Y2AtBr2 (space group C2/m) by r2SCAN+rVV10 shifted to the HSE06 gap => computed onset above band gap 0.22 eV, onset of direct absorption at 10 per μm 1.36 eV, direct absorption at 589 nm 34 per μm, efficiency of an ideal solar cell 0.5 μm thick by direct absorption 25.4 %